Simulation summary

At the HSE06@PBE level, CdZnSnO4 (Pmma) shows a theoretical energy gap of 2.1 eV.